According to HSE06 on r2SCAN geometries, a Ga atom (bonded to 4 O; 3.16 Å from the defect) at interstitial H (charge -1; as a hydroxyl; nearest metals Ga at 2.4 Å, Zn at 2.8 Å, In at 2.9 Å, Ga at 3.0 Å and Ga at 3.2 Å) in a-InGaZnO4 at a low density of 5.24 g/cm³ (remark: such values missed their lab check; a learned potential made the glass; it may ionize in a larger cell; metals trap two of the electrons, and in HSE06 such forms are almost never as stable as charge +1; includes a lasting rearrangement of the glass) has a ⁷¹Ga quadrupole coupling constant (C_Q) of 15.8 MHz.